First-principles data

Pb2SSe in R-3m, +3% biaxial strain in the (11-20) plane by PET-OMAD-S (machine-learned potential) (remark: without LO-TO splitting) -> highest-frequency Γ mode without LO–TO splitting 177 cm⁻¹
paraelectric LiNbO$_{3}$, biaxial ε$_{∥}$ = -1%, (11$\bar{2}$0) plane by HSE06@PBE -> calculated direct gap E$_{g}$,dir 4.528 eV; vs measured: unstrained LiNbO3 (R3c): smallest direct gap = 4.3 eV (single crystal, 298 K, direct transition)
SnGeSeTe in R3m by DFT (PBE) (remark: without LO-TO splitting) -> highest-frequency Γ mode without LO–TO splitting 165 cm⁻¹
ScInN$_{2}$ in R$\bar{3}$m by DFT (PBEsol) -> calculated E$_{gap}$ 1.80 eV
Cd$_{4}$P$_{6}$ICl in C2 by DFT (r2SCAN) -> smallest first-neighbour distance of phosphorus 2.186 Å, maximum first-shell P–neighbour separation r$_{max}$ 2.197 Å
Au7Cu3 in C2, -3% biaxial strain in the (100) plane by DFT (PBE) -> average in-plane stress (tensile positive) -3.114 GPa
Rb6TlAlO6 in Cm by DFT (LDA) (remark: doubtful) -> orientationally averaged effective hole mass (harmonic average) 6.223 mₑ
HfZr in R-3m by WC (remark: doubtful: it includes the strain energy of another functional's geometry) -> formation energy from the elements 0.07 eV/atom
Li$_{2}$FeNi$_{3}$O$_{8}$ in R$\bar{3}$m, biaxial ε$_{∥}$ = +0.75%, (0001) plane by DFT (LDA) -> volume per atom 8.9 Å³/atom
LiAuF6 in R-3, -1.6% biaxial strain in the (0001) plane by SevenNet-0 (machine-learned potential) -> E(ε) − E(0) 0.607 meV per atom, average in-plane stress (tensile positive) -0.482 GPa
SnGe$_{2}$O$_{6}$ in C222 by MACE-MPA-0 (machine-learned potential) -> volume per atom 18.7 Å³/atom
NaNbSe$_{2}$ in P6$_{3}$/mmc, biaxial ε$_{∥}$ = -2.4%, (0001) plane by DFT (LDA) -> orientationally averaged effective hole mass (harmonic average) 0.615 mₑ
HgZnSTe in R3m by DFT (r2SCAN) -> lowest zone-center optical phonon frequency (negative if imaginary) 30.64 cm⁻¹
Ba$_{2}$TiRuO$_{6}$ in Amm2 by DFT (r2SCAN) (remark: doubtful) -> maximum local spin moment 1.413 μB
HfNbCSi in R3m by SevenNet-l3i5 (machine-learned potential) -> volume per atom 14.9 Å³/atom
Ru$_{2}$Co$_{3}$Cu$_{5}$ in P$\bar{6}$m2 by WC -> total magnetic moment per atom 0.38 μB/atom
Cd$_{5}$S$_{2}$Se$_{2}$Te in I$\bar{4}$m2, at 2 GPa by PET-MAD-S 1.6 (machine-learned potential) -> volume per atom 27.5 Å³/atom
PtBi in P6$_{3}$/mmc, fixed MnBi cell by DFT (PBEsol) -> mean nearest-neighbor separation 2.816 Å, average of the 8 shortest interatomic distances from the Pt site 2.817 Å
SnSi7 in P-4m2 by DFT (r2SCAN) -> second-order elastic constant C$_{33}$ 150.2 GPa, second-order elastic constant C$_{44}$ 71.36 GPa, Poisson's ratio (Voigt–Reuss–Hill average) 0.220, empirically estimated Vickers hardness 9.107 GPa, longitudinal sound velocity v$_{l}$ (polycrystalline) 7.462 km s⁻¹, v$_{t}$ (polycrystal) 4.472 km s⁻¹
Nb2GaC MAX phase in P63/mmc by DFT (PBEsol) -> density of electronic states g(E) within roughly 0.2 eV on either side of the Fermi level 0.438 states/eV per atom
Fe in Fm$\bar{3}$m by SevenNet-0 (machine-learned potential) -> G$_{VRH}$ 53.97 GPa, Young's modulus (Voigt–Reuss–Hill average) 108.2 GPa, second-order elastic constant C$_{11}$ 48.56 GPa, second-order elastic constant C$_{12}$ 30.03 GPa, second-order elastic constant C$_{44}$ 138.7 GPa, Poisson's ratio (Voigt–Reuss–Hill average) 0.002; vs measured: Fe (Im-3m): shear modulus = 80.26 GPa (298 K, 99.9% Fe); Fe (bcc, Im-3m): Young's modulus = 197 GPa; Fe (α, bcc, Im-3m): Poisson's ratio = 0.28
Tl4Ga4SSe7 in Pm, +1% biaxial strain in the (001) plane by PET-OMat-S+D3(BJ) (machine-learned potential) -> volume per atom 27.4 Å³/atom
Mg$_{2}$HfZrO$_{6}$ in P4/mmm by DFT (PBE) (remark: doubtful) -> orientationally averaged effective hole mass (harmonic average) 1.645 mₑ
Sb$_{2}$SeTe$_{2}$, atomically thin sheet, +0.5% uniaxial strain along the shortest lattice vector by HSE06@PBE (remark: doubtful) -> electron affinity χ 4.39 eV